First-principles data

Compound & Space group & System & Theory & Remark & Result \\
\hline
Ni3Si & Pm-3m & Co on Ni's site & r²SCAN & not checked against measurements & defect formation energy of dissolved Co, chemical potentials fixed by bulk Co and bulk Ni 0.39 eV \\
MgO & - & Al$_{\mathrm{Mg}}$–B$_{\mathrm{Mg}}$ pair, charge +1, spin 1/2, about Cs symmetry, nucleus: B with 3 O at 1.53 Å and 3 Mg at 2.53 Å, part of the defect and with the most spin & PBEsol on HSE06 geometries & - & ¹¹B Fermi contact term A$_{iso}$ 555 MHz; axial part b of the boron-11 hyperfine tensor (where A∥ = a + 2b) 30.3 MHz; nuclear quadrupole coupling constant of ¹¹B -0.73 MHz; ∫(ρ↑ − ρ↓) dV over the atom's Voronoi cell 0.543 electrons \\
the reactant complex of the gas-phase ligand exchange Pt(CH3)3Cp + AlCl3 → Pt(CH3)2CpCl + Al(CH3)Cl2 & - & singlet & PBE0-D3(BJ)//ωB97X-D3(BJ) & not checked against measurements & enthalpy relative to the separated reactants at 298 K -96.3 kJ/mol \\
fifth transition state in the aqueous cleavage of the Si-N bond of Si(NH2)2(OH)-NH2 (a cluster model of silicon nitride) by H3PO4 with H3O⁺ & - & 3 further explicit waters, etchant at 1 mol/L, its parts already together, associative path; at this point: Si-N breaks & B3LYP-D4/C-PCM & - & d(Si–N) for the bond to the leaving group 2.859 Å; unsigned wavenumber of the imaginary mode 152 cm-1 \\
Ni$_{2}$Si & Pnma & point defect Hf$_{\mathrm{Ni}}$, the lowest of the inequivalent sites & r²SCAN & - & Hf Bader charge 1.59 e; Hf magnetic moment 0 μ_B; relaxation volume 13.9 Å3; closest Hf-Si contact 2.60 Å; closest Hf-Ni contact 2.60 Å \\
the reaction Si2H6* → 2 SiH3* on Ni/Si-terminated NiSi(111) precovered with 0.6 iPr-dad per nm² & - & 1.54 nm² cell, iPr-dad: 1,4-diisopropyl-1,4-diazabutadiene & optB88-vdW//rev-vdW-DF2 & the same calculation in rev-vdW-DF2 missed its lab check on clean surfaces' barriers; the clean surface's value is doubtful; the clean surface's cell may differ in width & transition-state destabilization relative to the clean surface, both energies referenced to the gas (positive = less stable) -0.14 eV \\
the reaction Co(CH2CHCH2)(CO)3* → Co(CO)3* + CH2CHCH2* on Co/Si-terminated CoSi(100) precovered with 14.1 Si per nm² & - & 1.56 nm² cell & harmonic transition-state theory on RPBE//rev-vdW-DF2 & the surface itself rearranges; the barrier may be far too high, as the path may not begin at the reactant's lowest pose; DFT didn't follow the whole path; may be too fast, as any rise to the separated fragments isn't counted; the reactant is unbound in this method, so this means little & log10 k$_{fwd}$ (s⁻¹) at 200 °C 6.6; log10 k$_{fwd}$ (s⁻¹) at 300 °C 7.9; log10 k$_{fwd}$ (s⁻¹) at 400 °C 8.9 \\
As-on-Ga substitution close to the interface of a pseudomorphic In$_{0.5}$Ga$_{0.5}$As layer on InP(001) & - & 5.2 Å into the In0.5Ga0.5As from interface 1, at a site bonded to 4 As & TASK & one site in one model; the same calculation in HSE06 missed its lab check & effective Hubbard correlation energy U of the defect at charge +1 0.32 eV \\
fluorinated monoclinic HfO2(-111), with 18.3 F per nm² & - & reaction Hf(OH)2* + 2 F* → Hf vacancy + HfF2(OH)2(g) at a top Hf atom (originally bonded to 6 F; already out on the surface, 6.3 Å from its lattice site), in a rebuilt form of the surface, 1.31 nm² cell & RPBE//r²SCAN+rVV10 & not checked against measurements; the surface has many rebuilt forms, and lower ones may exist; the surface is metastable, as it has a lower form & desorption energy of the volatile etch product 0.27 eV \\
C & Fd$\bar{3}$m & Be$_{\mathrm{C}}$–v$_{\mathrm{C}}$ pair, net spin 0 μB at charge 0 and 1 μB at charge -1 & r²SCAN & such values missed their lab check & spectral width of the emission at T = 0 K (h⁺ capture, initial q = -1) 0.19 eV \\
dimerized Si$_{0.5}$Ge$_{0.5}$(100)-(2×1) with all dimer atoms singly capped by fluorine & - & etch step F2(g) → F (on a further Si) + F (on the site's own Si), with the surface's Ge-Si and Si-Ge parted (the first reaction of F2 near the Si-Si back bond of (*Ge)(*Si)SiF2; once the site has reacted with 1 F2), at a site with one Si that starts bonded to F at 1.59, F at 1.59, Si at 2.34 and Ge at 2.38 Å, 1.22 nm² cell & rev-vdW-DF2//r²SCAN+rVV10 & not checked against measurements; one random arrangement of the alloy & adsorption energy E$_{ads}$ before reaction (negative = exothermic) -0.13 eV; reaction energy from separated reactants to product -6.93 eV \\
bare GaN(10-10) & - & C atom (in C4H10AlO; bonded to 3 H and C; one of 2 alike) of reacted AlMe2(OiPr) (split into C4H10AlO (on Ga and N) and CH3 (on Ga)), coverage 1.01 per nm² & r²SCAN on r²SCAN+rVV10 geometries & other products may be lower & ground-state Bader charge of C 0.05 e; QTAIM charge of C in the presence of the core hole, including the hole's charge -1.11 e; Bader electron gain ΔN of the adsorbate in response to core ionization (overestimates the transferred charge) 0.15; full span of initial-state C 1s XPS shifts within the set of like atoms (highest − lowest) 0.30 eV \\
W adatom on freestanding monolayer 2H-WSe$_{2}$ under 4% biaxial tensile strain & - & - & dielectric-dependent range-separated hybrid r²SCAN & the adatom has sunk in, nearly as a split interstitial; the same atoms are lower as another defect; such values missed their lab check & ε(+/0) − E$_{v}$ 0.49 eV; E$_{c}$ − ε(+/0) 1.47 eV; vacuum-aligned ε(+1/0) -5.36 eV \\
TaN & P$\bar{6}$m2 & Au diffusion via vacancies, on N's site, paired with a vacancy of N, rich limits set by the pure elements or spontaneous vacancies, ignoring other compounds & PBEsol on r²SCAN geometries & the same calculation in r2SCAN missed its lab check; may not be converged with the cell's size; diffusion in real samples may be far faster & activation energy of diffusion with equilibrium vacancies, Ta-rich 5.25 eV; activation energy of diffusion with equilibrium vacancies, N-rich 7.92 eV \\
N DB with two Si back bonds near the Si$_{2}$N$_{2}$O/(001) Si interface & - & 3.2 Å into the amorphous Si2N2O from interface 2, total charge 0, reaction: N• + H2 → N-H + H & HISS + transition-state theory with a kT/h prefactor & one path at one site in one model; only one step of a longer route, starting from an intermediate; not checked against measurements & log10 of the reverse-reaction rate per second with zero-point vibrational energy correction, 125 °C -1.1; log10 of the reverse-reaction rate per second with zero-point vibrational energy correction, 400 °C 4.8 \\
SiO$_{2}$(101) (α-cristobalite, 4.9 single silanols/nm²) & - & band of the O-H stretch of weakly hydrogen-bonded OH bonded to Si (the higher in wavenumber of 2 such; 2 modes per cell) at the reacting site before the step O-H* + Hf(MeCp)2Me(OMe) → O-Hf(MeCp)Me(OMe)* + MeCpH, 1.6 nm² cell & PBEsol & such values missed their lab check in r2SCAN+rVV10 & intensity-weighted harmonic frequency ΣI_iω_i/ΣI_i 3588 cm-1 \\
interstitial H near the interface of Al2O3 on As-terminated GaAs(001) & - & 7.3 Å into the GaAs from interface 2, the lower As-terminated (001) face of GaAs against Al2O3, bonded to 1 As + 1 Ga at charge +1, bonded to 1 Ga at charge -1 & HSE06 & one site in one model; shallow levels aren't counted; its depth differs with its charge & most stable defect charge state with the Fermi energy at the valence-band maximum of GaAs 1 e; stable charge state at the CBM of GaAs -1 e \\
gaseous Zr(GeH3)(NMe2)3 & - & name: tris(dimethylamido)(germyl)zirconium & ωB97M-V without VV10//ωB97X-D3(BJ) & not checked against measurements & mean electronic polarisability at zero frequency 28.3 Å3 \\
bare Pt(111) & - & ordered monolayer of the amine C6H7N (R-NH2 → RNH2*, R = phenyl) & BEEF-vdW on rev-vdW-DF2 geometries & this kind of calculation missed its lab check; at one density or more, not every molecule is bonded to the surface & packing density with the lowest energy per molecule among 3.75, 4.28 and 5 4.28 molecules/nm² \\
OH-saturated 4H-SiC(0001), each outermost Si carrying one OH & - & ordered monolayer of the aminosilane C10H12F5NSi (O-H* + R-SiMe2(NMe2) → O-SiMe2R* + HNMe2, R = pentafluorophenyl), 3.05 molecules per nm², 2 per cell & optB88-vdW on rev-vdW-DF2 geometries & this kind of calculation missed its lab check; on the hexagonally stacked one of this polytype's two terraces; such changes were mostly too negative; the uncoated slab has two close forms, which differ in work function & work function shift ΔΦ on coating (vacuum-level step, excluding band bending) 1.04 eV \\
CF on S's site in free-standing monolayer 2H-WS2 & - & - & rev-vdW-DF2 & a lower bound, as the guest's own compounds aren't counted; not checked against measurements & E$_{f}$(q=0) under W-rich conditions with graphite and F$_{2}$ gas as the C and F references -0.65 eV; E$_{f}$(q=0) under S-rich conditions with graphite and F$_{2}$ gas as the C and F references 0.60 eV \\
bare Rh(111) & - & ordered monolayer of the thiol C2H6S (R-SH → RS* + ½ H2, R = ethyl) & rev-vdW-DF2 & this kind of calculation missed its lab check & packing density with the lowest energy per molecule among 4.02, 4.6 and 5.36 4.02 molecules/nm² \\
RuTi & Pm$\bar{3}$m & Hf diffusion via vacancies, starting from Hf on Ru's site and a vacancy of Ru, whose lowest pair has Hf moved to Ti's site, rich limits set by the pure elements or spontaneous vacancies, ignoring other compounds & r²SCAN & this method missed its lab check; a structure wasn't relaxed in its final electronic state; may not be converged with the cell's size; an upper bound; diffusion in real samples may be far faster & activation energy of diffusion with equilibrium vacancies, Ru-rich 6.40 eV; activation energy of diffusion with equilibrium vacancies, Ti-rich 4.70 eV \\
the aqueous cleavage of the Sn-O bond of Sn(OH)F2-OSn(OH)3 (a cluster model of SnO2) by acid hydrolysis with H3O⁺ & - & 3 further explicit waters, etchant at 1 mol/L, hydrolysis & ωB97M-V/C-PCM//B3LYP-D4 & this method missed its lab check; includes the metal's uptake of water; the metal may hold too few waters; forms with a further bridge, which can be much lower, were left out & ΔG(separated reactants → reactant complex) at 25 °C -144.1 kJ/mol; free energy barrier to Sn–O bond breaking measured from the isolated reactants at 25 °C -77.4 kJ/mol; relative Gibbs energy of the post-reaction complex (25 °C, separated reactants as zero) -96.2 kJ/mol \\
the gas-phase dissociation In(NH2)(NHtBu)2⁺ → In(NH2)(NHtBu)⁺ + NHtBu & - & - & ωB97M-V//ωB97X-D3(BJ) & not checked against measurements & ΔE$_{diss}$(0 K) 1.77 eV \\
protonolysis reaction GaH$_{2}$(CH$_{3}$)(g) + H$_{2}$(g) → GaH$_{3}$(g) + CH$_{4}$(g) & - & - & PW6B95-D3(BJ)//ωB97X-D3(BJ) & - & ΔH of reaction at 298 K -25.8 kJ/mol \\
reaction of H$_{3}$PO$_{4}$ with Hf(OH)F$_{2}$–OHf(OH)$_{3}$ (model compound for HfO$_{2}$) that cleaves the Hf–O linkage in aqueous solution & - & 3 further explicit waters, etchant at 1 mol/L, a path on which the metal first binds the new group & ωB97M-V/SMD//B3LYP-D4 & this method missed its lab check; the change with temperature is unreliable; the metal has fewer neighbors than in many solids, so may react far more easily than its film; the metal may hold too few waters; ωB97M-V's barriers on metals are below measured ones; forms with a further bridge, which can be much lower, were left out & ΔG‡(80 °C, largest rise from reactants or any earlier minimum, incl. off-path) 59.7 kJ/mol; log₁₀(k$_{TST}$/s⁻¹) per bond (80 °C, [etchant] = 1 M) 4.0; ΔG‡(160 °C, largest rise from reactants or any earlier minimum, incl. off-path) 64.6 kJ/mol; log₁₀(k$_{TST}$/s⁻¹) per bond (160 °C, [etchant] = 1 M) 5.2 \\
amorphous In-Ga-Zn oxide (In:Ga:Zn = 3:2:1) & - & Zn atom (neighbours O at 1.87, 1.91 and 2.06 Å; nearest metal Ga at 2.66 Å; 1.68 Å from the defect) at an O vacancy with one H 3.4 Å away (charge 0; as H on metal; the missing O was bonded to 1 Ga and 3 Zn; the metals nearest to the vacant site are Zn at 1.7 Å, Ga at 1.8 Å, Zn at 2.0 Å, In at 3.2 Å and Ga at 3.5 Å) & r²SCAN & a learned potential made the glass; this form is never the stable one in HSE06 & s-orbital spin population in the atom's PAW sphere 0.033 electrons; atomic p spin population (PAW sphere) 0.048 electrons; d-projected spin population within the atomic PAW sphere 0.022 electrons \\
the reaction Si2Cl6* → 2 SiCl3* on Si-terminated Mo3Si(110) precovered with 3.0 CO per nm² & - & 1.35 nm² cell & rev-vdW-DF2 & DFT didn't follow the whole path & d(Si–Si) at the saddle point for the bond being cleaved 3.03 Å; magnitude of the imaginary vibrational wavenumber at the saddle point, slab kept rigid 53 cm-1; Bader charge on the adsorbate in the transition state (net) -1.00 e; E$_{ZPE}$(TS) − E$_{ZPE}$(IS) -0.07 eV \\
In-Zn-O in the amorphous phase (In:Zn at. ratio 2:1) & - & Zn atom (neighbours O at 1.92, 1.94, 2.00 and 2.07 Å; nearest metal Zn at 2.95 Å), defect-free, quenched sample 3 & HSE06 ΔSCF on r²SCAN geometries & not checked against measurements; a learned potential made the glass & Zn 2p chemical shift in binding energy, referenced to the average of all Zn sites in the defect-free film 0.13 eV \\
ZnSe (F-43m) at a substitutional As doping level of 6.9×10²⁰ cm⁻³ (Se-site dopant fraction x = 3.12%) & - & periodic array of neutral dopants, at the undoped r2SCAN lattice, no spin-orbit coupling & TASK on r²SCAN geometries & the same calculation in HSE06 missed its lab check & optical band gap widening 0.074 eV \\
SiGe (F-43m) at a substitutional Zn doping level of 3.7×10²⁰ cm⁻³ (Si-site dopant fraction x = 1.56%) & - & ordered alloy, periodic array of neutral dopants, at the undoped r2SCAN lattice, no spin-orbit coupling & TASK on r²SCAN geometries & the same calculation in HSE06 missed its lab check & rigid-band m*$_{opt}$ of the dopant-free host at matched hole concentration 0.293 m₀; unscreened plasma energy E$_{p}$ for an equal density of holes in the frozen band structure of the undoped crystal 1.86 eV \\